Computed values

DFT-HSE06 run on Rb4MgF6 [R-3c] finished: calculated band gap = 7.85 eV
DFT-r2SCAN run on Cu2ZnIn2S5 [C2221] finished: calculated band gap = 0.62 eV
G0W0 with spin-orbit coupling run on Bi3ScSe6 [P21/m] finished: calculated band gap = 0.68 eV
DFT-HSE06 run on WO2ClF [Cc] finished: calculated band gap = 3.71 eV
DFT-HSE06 run on Ga4GeAs2S [I-42m] finished: calculated band gap = 1.54 eV
r²SCAN+rVV10 run on Al(SO4)F [P-1] finished: calculated band gap = 7.42 eV
G0W0 with spin-orbit coupling run on RbBiO2 [C2/c] finished: calculated band gap = 3.74 eV
DFT-HSE06 run on SrBiO3 [R3] finished: calculated band gap = 2.91 eV